1. GeSiO4 (space group Cmmm), B(Si) defect, on 1 of 4 sublattice sites: PET-OMat-S (machine-learned potential) substitution energy 4.88 eV
2. TaPb2ScO6 (space group Pmm2), Bi(Pb) defect, on 1 of 8 sublattice sites: GGA-PBEsol substitution energy 1.40 eV
3. AlBP2 (space group C2/m), Ge(P) defect (next to 1 Al, 2 B and 1 P), on 1 of 24 sublattice sites: r2SCAN+rVV10 substitution energy 0.93 eV
4. NbWS2Se2 (space group P3m1), Bi(Nb) defect, on 1 of 4 sublattice sites: vdW-DF-cx (remark: doubtful: it includes the strain energy of another functional's geometry) substitution energy 4.79 eV
5. Cr3Ge2 (space group P-6m2), Si(Ge) defect (3-fold site), on 1 of 12 sublattice sites: DFT-LDA (remark: doubtful: it includes the strain energy of another functional's geometry) substitution energy -0.45 eV
6. NiPS (space group P2_13), Br(S) defect, on 1 of 8 sublattice sites: GGA-PBE substitution energy 1.26 eV
7. NaLiSbNbO6 (space group R3), Ti(Sb) defect, on 1 of 4 sublattice sites: r²SCAN (remark: doubtful: it includes the strain energy of another functional's geometry) substitution energy -3.07 eV
8. Ga3InSe2S2 (space group P3m1), Cl(S) defect (next to 3 In), on 1 of 8 sublattice sites: PET-OMat-S+D3(BJ) (machine-learned potential) substitution energy -0.06 eV
9. Cd3SSeTe (space group P3m1), Cl substituting for S (site 2 of 2), 1 in 6: GGA-PBE substitution energy 0.21 eV
10. β-PbO, In(Pb) defect, on 1 of 16 sublattice sites: PET-OMat-S (machine-learned potential) (remark: doubtful: it includes the strain energy of another functional's geometry) substitution energy 0.55 eV
11. HgCd3S2Se2 (space group Pmm2), P(S) defect (next to 2 Cd and 2 Hg), on 1 of 8 sublattice sites: PET-OMAD-S (machine-learned potential) substitution energy 1.46 eV
12. Ga4P2AsSb (space group Amm2), Si(As) defect, on 1 of 4 sublattice sites: GGA-PBE substitution energy 1.09 eV